DFT results

Q: What does r²SCAN+rVV10 give for the (0 2 1) surface plane of CdC10N2H8I2 (space group Cmmm) (terminated by 4 H, with C4I beneath, from the bulk band edges)?
A: The CBM depth below vacuum is 4.1 eV.

Task: estimate the r2SCAN result for the (0 0 1) surface plane of LaAu3In4 intermetallic (space group P4/mmm) (terminated by half a plane of Au, with 2 In beneath).
Answer: work function Φ 4.6 eV

Q: What does r2SCAN give for the (1 1 1) surface plane of La3Ga2Sn3 intermetallic (space group Cmcm) (La-terminated, with La and Ga beneath)?
A: The work function Φ is 2.9 eV.

Task: estimate the r2SCAN result for the (1 0 0) surface plane of V3Te4 (vanadium telluride) (space group C2/m) (terminated by half a plane of V, with Te beneath).
Answer: site-projected magnetic moment of the outermost V atoms 0.61 μ_B

Q: What does HSE06 give for a H_i center in YAgSe2 (yttrium silver selenide) (space group P2_12_12_1)?
A: The (−/+) CTL above the VBM is 1.18 eV and the (−/+) CTL below the CBM is 0.87 eV.

Task: estimate the r²SCAN+rVV10 with HSE06 band edges result for a N_Se center in Mg4SSe3 (space group Pmn2_1) (Wyckoff site 4b, x = 0.25, y = 0.33, z = 0.12).
Answer: no-phonon line energy for electron trapping by the defect in charge state 0 3.05 eV and relaxation energy E_rel (electron capture, initial charge 0) 2.53 eV

Task: estimate the r²SCAN with HSE06 band edges result for an As_S center in RbPt2S3 (rubidium platinum sulfide) (space group R-3m).
Answer: full width at half maximum of the emission band at 300 K for hole capture at charge -1 0.27 eV

Task: estimate the r2SCAN result for the (1 0 0) surface plane of RbNa2NiO2 (rubidium sodium nickel oxide) (space group I4/mmm) (RbNa2NiO2-terminated, with RbNa2NiO2 beneath).
Answer: site-projected magnetic moment of the outermost Ni atoms 0.84 μ_B

Task: estimate the r²SCAN with HSE06 band edges result for an O_Bi center in antiperovskite BiCa3N (space group Pm-3m) (in the growth regime where the defect forms most readily).
Answer: defect formation energy of the +1 charge state for EF at the valence band edge 2.01 eV, defect formation energy of the 0 charge state for EF at the valence band edge 2.58 eV and defect formation energy of the -1 charge state for EF at the valence band edge 3.71 eV

Task: estimate the r²SCAN+rVV10 result for the (100) surface of Tb4Bi3 (space group I-43d) (ending in half a plane of Bi over 2 Tb) (remark: 4f moments left out).
Answer: site-projected magnetic moment of the outermost Tb atoms 0.32 μ_B

Task: estimate the r²SCAN+U result for the (100) surface of orthorhombic LaFeO3 (space group Pnma) (ending in 2 O over La).
Answer: vertical relaxation of surface oxygen (negative towards the centre of the slab) -0.28 Å

Task: estimate the r²SCAN+U result for the (10-11) surface of La3MnGa5O14 (space group P321) (ending in half a plane of Ga over 2 O, from the bulk band edges).
Answer: CBM depth below vacuum 3.2 eV

Task: estimate the r2SCAN result for the (1 1 2) surface plane of TiAl3-type Ga3Ta (Ga3Ta-terminated, with Ga3Ta beneath).
Answer: vertical relaxation of surface tantalum (negative towards the centre of the slab) -0.12 Å

Q: What does r2SCAN give for the (3 1 1) surface plane of Cl4SSm2 (space group C2/c) (terminated by half a plane of Cl, with half a plane of Cl and SCl beneath, from the bulk band edges) (remark: 4f levels left out)?
A: The ionization potential (IP) is 7.3 eV.

Task: estimate the PBE0 result for the Sn_Zn–In_Zn center in ZnO (zinc oxide).
Answer: binding energy (energy released on pairing) for (In_Zn-Sn_Zn)^{•••} formed from In_Zn^{•} + Sn_Zn^{••} -0.88 eV and binding energy (energy released on pairing) for (In_Zn-Sn_Zn)^{••} formed from In_Zn^{•} + Sn_Zn^{•} -0.49 eV

Task: estimate the r2SCAN result for the (110) surface of Cr2GeS4 (space group Fd-3m) (ending in S over Cr).
Answer: work function Φ 5.1 eV

Q: What does r2SCAN give for the random-alloy phase of Gd0.5Er0.5PdSi (space group Pmmn)?
A: The mixing energy is 3.2 meV/atom, the interaction parameter Ω is 0.038 eV per shared site, the density is 8.80 g/cm3 and the relative volume deviation from Vegard's law is 0.0 %.

Q: What does DD-RSH-CAM give for a S_i center in chalcopyrite CuGaS2 (space group I-42d)?
A: The (0/+) CTL above the VBM is 0.56 eV, the (0/+) CTL below the CBM is 2.21 eV, the (2−/0) CTL above the VBM is 2.76 eV and the (2−/0) CTL below the CBM is 0.01 eV.

Task: estimate the r²SCAN with HSE06 band edges result for Sb on Sn's site in Ca2SnO4 (space group Imma) (in the growth that favours it most) (remark: further charges may be stable).
Answer: defect formation energy of the +1 charge state for EF at the valence band edge -2.81 eV and defect formation energy of the -1 charge state for EF at the valence band edge 4.37 eV

Q: What does r2SCAN give for a random alloy of SrHf0.75Ru0.25O3 (space group I4/mcm) (remark: The cell didn't keep the structure that is given, since the atoms of one kind of site moved 0.27 Å together, so its values are those of a distorted form)?
A: The ΔEf is -3.2 eV per atom.

Q: What does r²SCAN with HSE06 band edges give for Mg replacing Sm in KNaSmTaO5 (space group P4/nmm) (at the chemical potential limit most favorable to the defect) (remark: further charges may be stable)?
A: The defect formation energy of the +1 charge state for EF at the valence band edge is 1.76 eV, the defect formation energy of the 0 charge state for EF at the valence band edge is 2.88 eV and the defect formation energy of the -1 charge state for EF at the valence band edge is 3.82 eV.

Q: What does HSE06 give for the (1 1 0) surface plane of ZnBe3Te4 (zinc beryllium telluride) (space group P-43m) (ZnBeTe2-terminated, with Be2Te2 beneath, from the bulk band edges)?
A: The CBM depth below vacuum is 2.9 eV.

Q: What does r2SCAN give for the Ge–Ir antisite pair in Ir3Ge7 (iridium germanide) (space group Im-3m) (charge: 0)?
A: The close anti-site pair energy is 3.03 eV.

Task: estimate the r2SCAN result for the (1 1 0) surface plane of chalcopyrite As2BeSn (As-terminated, with BeSn beneath, from the bulk band edges).
Answer: CBM depth below vacuum 4.1 eV

Q: What does r²SCAN with HSE06 band edges give for Zr on Sc's site in BaAgScS3 (space group Pnma) (remark: further charges may be stable)?
A: The (0/+) CTL above the VBM is 1.46 eV and the (0/+) CTL below the CBM is 0.42 eV.

Task: estimate the r²SCAN with HSE06 band edges result for a Cl_F center in AlF3 (aluminum fluoride) (space group Cmcm) (16h site at (0.18, 0.11, 0.53), under the most favorable growth conditions for the defect).
Answer: energy of defect formation with the Fermi level at the gap centre 0.86 eV

Q: What does HSE06 give for diffusion of interstitial He in β-N4Si3 (net charge 0) (remark: this method missed its lab check)?
A: The Em along [0 0 1] is 0.00 eV.

Q: What does HSE06 give for the V_C–Al_C center in cubic diamond (C)?
A: The binding energy (energy released on pairing) for EF at the VBM is 6.59 eV, the binding energy (energy released on pairing) for EF at midgap is 6.38 eV and the binding energy (energy released on pairing) for neutral defects is 7.21 eV.

Q: What does HSE06 give for the La_Zr–C_O center in monoclinic O2Zr (space group P2_1/c) (remark: the host may rearrange around C_O–La_Zr(+5); C_O–La_Zr(+5) may not be converged)?
A: The metastable (4+/5+) CTL above the VBM is 3.04 eV and the metastable (4+/5+) CTL below the CBM is 2.17 eV.

Q: What does HSE06 give for a vacancy of O next to a vacancy of O in rutile SnO2 (space group P42/mnm) (remark: v_O–v_O(+4) may not be converged)?
A: The (2+/4+) CTL above the VBM is 1.15 eV and the (2+/4+) CTL below the CBM is 1.69 eV.

Q: What does r2SCAN give for the (10-10) surface of Hf3Nb2Ga3 (space group P63/mcm) (ending in Ga over Nb)?
A: The work function Φ is 4.8 eV.

Task: estimate the r2SCAN result for a V_Ca^{×} center in Ca2CrN3 (calcium chromium nitride) (space group P-1) (Ca-rich chemical potentials, position 2i, (x, y, z) = (0.34, 0.55, 0.3)).
Answer: defect formation energy 4.1 eV